DFT results

Formula & Symmetry & Method & Computed bandgap [eV] \\
\hline
Cs2AuSn & P-4m2, no. 115 & HSE06 & 1.44 \\
CsKAu2S4 & P4/mnc, no. 128 & r2SCAN & 1.30 \\
Ac2AlTiO6 & I4/mmm, no. 139 & HSE06 & 2.00 \\
NaMgPO4·H2O & Pmn21, no. 31 & HSE06 & 6.63 \\
W2CrB5 & Amm2, no. 38 & r2SCAN & 0.00 \\
Sr2ScOsO6 & C2/m & HSE06 & 1.82 \\
In3SbSeS2 & Pmm2, no. 25 & HSE06 & 0.93 \\
RbBa2IO6 & Fm-3m, no. 225 & HSE06 & 4.96 \\
Yb3(PO4)2 & R-3m & r2SCANh & 1.58 \\
LiSrNb2O6F & I-4m2, no. 119 & HSE06 & 3.38 \\
Sn2(BF4)F3 & Ccc2 & r2SCAN+rVV10 & 3.70 \\
Na2TeI6 & P-31m & HSE06 with spin-orbit coupling & 1.92 \\
KCaCl3 & Cmcm, no. 63 & DD-r2SCANH & 8.94 \\
IrP3H3 & C2/m, no. 12 & HSE06 & 2.20 \\
NpPd2Ge2 & P4/nmm, no. 129 & PBEsol & 0.00 \\
YIr3Si2 & Imma & r2SCAN & 0.00 \\
LuMoO4(IO3) & P-1, no. 2 & r2SCAN+D4 & 3.91 \\
BaCO3 & I41, no. 80 & HSE06 & 5.39 \\
ZrCl2 & R-3, no. 148 & r2SCAN+D4 & 0.17 \\
LiMgIrSb & F-43m, no. 216 & r2SCAN & 0.00 \\
Li2SrCaF6 & Cm, no. 8 & HSE06 & 9.47 \\
LiHfPtIn & F-43m, no. 216 & HSE06 & 1.40 \\
BeSO4 & I-4, no. 82 & an optimally tuned hybrid & 11.61 \\
BaFe2O2Se2 & C2/m & r2SCAN & 1.38 \\
SrSO4 & Cmcm & r2SCAN+rVV10 & 6.54 \\
BaAcScHfO6 & R3, no. 146 & r2SCAN & 4.49 \\
Na2ICl3 & C2/m, no. 12 & HSE06 & 2.59 \\
RbNa2AuS2 & C2/c, no. 15 & HSE06 & 3.55 \\
cristobalite-like BPO4 & - & GW (G0W0 from r2SCAN) & 11.26 \\
K3CuO2 & I4/mmm, no. 139 & r2SCAN & 1.65 \\
LiPbOCl & C2/m, no. 12 & DD-r2SCANH with spin-orbit coupling & 4.49 \\
GaSbO4 & I41md, no. 109 & DD-r2SCANH with spin-orbit coupling & 4.07 \\